Calculated properties

According to r2SCAN, RbTlI$_2$Br$_2$ (space group I4mm, tetragonal) has a cell volume per atom of 42.7 Å³ per atom. At the rev-vdW-DF2 level, SbF$_3$ (space group Pnma, orthorhombic) shows a calculated minimum direct energy gap of 4.42 eV. At the r2SCAN+rVV10 level, Rb2TeSeS (space group Cm) shows a calculated energy band gap of 0.99 eV. According to linear response in r2SCAN, CaSiH (space group Cmcm, orthorhombic) has a λ$_{ep}$ of 0.56. According to r2SCAN, quasi-harmonic to first order, Li4AgF5 (space group C2/m) has a mean linear thermal expansion coefficient at 300 K from r2SCAN of 35.1 10⁻⁶/K, an average Grüneisen parameter at 300 K (r2SCAN) of 1.37 and a constant-volume thermal pressure coefficient at 300 K from the r2SCAN functional of 4.81 MPa/K. According to r2SCAN+rVV10, harmonic, ZnAl$_2$GeN$_4$ (space group I$\bar{4}$, tetragonal) (element: Ge) has a r2SCAN wavenumber of the lowest Γ-point optical phonon (negative when imaginary) of 203 cm-1, a max. phonon frequency at q = 0 (r2SCAN, without NAC) of 743 cm-1, a r2SCAN frequency of the softest cell-doubling mode (imaginary shown as negative) of 146 cm-1, a most negative vibrational frequency with the r2SCAN meta-GGA (0 if all frequencies are real) of 0 cm-1, an upper limit of the r2SCAN phonon spectrum of 864 cm-1 and an average phonon frequency (r2SCAN) of 477 cm-1. According to r2SCAN, averaged at 300 K, Bi$_2$InS$_4$Cl (space group C2/m, monoclinic) has an average effective mass of holes of 0.77 m₀. According to r2SCAN+rVV10, RbICl (space group I4/mmm, tetragonal) (gap: HSE06, wavelength: 589, thickness: 500) has a calculated Kane energy E$_P$ of the lowest direct interband transition of 0.01 eV. At the r2SCAN level, Ti$_4$Hg$_2$ON (space group P$\bar{3}$m1, trigonal) shows a formation energy from the elements of -1.27 eV/atom. At the r2SCAN level, RaGe$_3$ (space group P6$_3$/mmc, hexagonal) shows a density ρ of 6.65 g cm⁻³, a decomposition energy ΔE$_d$ (compound minus competing phases) of 97 meV per atom, a cohesive energy of the solid of 3.59 eV/atom and a DOS at the Fermi level of 0.28 per eV per atom. According to r2SCAN, Lu$_2$Ni$_2$Zn$_{15}$ (space group R$\bar{3}$m, rhombohedral) has a cell volume per atom of 14.7 Å³ per atom. According to an optimally tuned hybrid with spin-orbit coupling, CsCuO (space group Cmcm, orthorhombic) has a calculated energy band gap of 2.99 eV.